r²SCAN run on InGaZnO4 (amorphous, low density, 4.75 g/cm³), O atom (bonded to 1 In, 2 Ga and 1 Zn; 3.86 Å from the defect) at interstitial H (charge -1; as a hydroxyl; nearest metals Ga at 2.4 Å, In at 2.5 Å, In at 2.6 Å, In at 2.8 Å and Ga at 3.0 Å) (remark: not checked against measurements; a learned potential made the glass; it may ionize in a larger cell; metals trap two of the electrons, and in HSE06 such forms are almost never as stable as charge +1; without the cell's charged background, about 0.2 eV higher per unit of positive charge; with the core hole its sign may differ) finished: initial-state O 1s binding-energy shift (relative to its element's mean in the defect-free film) = 0.25 eV, initial-state O 1s binding-energy shift (relative to the same atom without the defect) = -0.30 eV